Computed values

rev-vdW-DF2 predicts that Hf_B defect in a freestanding h-BN monolayer (remark: depends on the cell's size; a lower bound, as the guest's own compounds aren't counted; not checked against measurements) has a neutral defect formation energy under B-rich conditions, with μ_Hf referenced to hcp Hf of 4.00 eV and a neutral defect formation energy under N-rich conditions, with μ_Hf referenced to hcp Hf of 1.45 eV.
r2SCAN+rVV10 predicts that vacancy–substitutional complex V_Se–Si_W in a freestanding 2H-WSe2 sheet (remark: a lower bound, as the guest's own compounds aren't counted; not checked against measurements) has a neutral dopant formation energy in W-rich conditions with diamond-structure Si as the dopant reference of 4.12 eV and a neutral dopant formation energy in Se-rich conditions with diamond-structure Si as the dopant reference of 3.31 eV.
rev-vdW-DF2 predicts that Zr on Mo's site beside an adatom of H in free-standing monolayer 2H-MoTe2 (remark: the same atoms are lower as another defect; a lower bound, as the guest's own compounds aren't counted; not checked against measurements) has an energy of formation of the charge-neutral defect in molybdenum-rich conditions, using hcp Zr as the Zr source and H2 gas as the H source of -0.46 eV and an energy of formation of the charge-neutral defect in tellurium-rich conditions, using hcp Zr as the Zr source and H2 gas as the H source of -1.00 eV.
rev-vdW-DF2 predicts that Bi on Mo's site in free-standing monolayer 2H-MoSe2 (remark: a lower bound, as the guest's own compounds aren't counted; not checked against measurements) has an E^f[D^0] at the Mo-rich limit, with solid Bi as the Bi reservoir of 5.00 eV and an E^f[D^0] at the Se-rich limit, with solid Bi as the Bi reservoir of 3.15 eV.
rev-vdW-DF2 predicts that Janus 2H WSSe monolayer (no substrate) with substitutional Te_Se (remark: not checked against measurements) has a neutral defect formation energy (solid tellurium and solid selenium references) of 0.93 eV.
rev-vdW-DF2 gives interstitial hydrogen within the layer of free-standing single-layer 1T-HfSe2 (remark: depends on the cell's size; the same atoms are lower as another defect; not checked against measurements) a neutral defect formation energy referenced to H2 gas of 1.06 eV.
HSE06 hybrid DFT predicts that substitutional Ta at the W site in a freestanding 2H-WS2 monolayer under a tensile biaxial strain of 2% (remark: not checked against measurements) has a formation energy of the neutral defect, referenced to bcc Ta and bcc W of -0.83 eV.